crystal; symmetry; theory; remark; mixing energy relative to Sn and Pb in the I41/amd structure [meV/atom]
tetragonal Pb₃Sn; I4̄2d, #122; GGA-PBEsol; doubtful: the cell and its end members may not have kept one structure; 5.970